DFT results

1. Fm-3m Ir(111) deposited on R-3m HgIn(01-12): r2SCAN+rVV10 work of separation 3.05 J m-2, minimum distance across the interface d_min 2.71 Å, work function of Ir minus that of HgIn 1.52 eV
2. P63mc MoN(11-20) on R-3m MgB9N(0001): r2SCAN+rVV10 minimum distance across the interface d_min 1.55 Å, interfacial dipole energy -0.41 eV